SrVAsO6 [P312] by r2SCAN+rVV10 → formation energy -2.37 eV per atom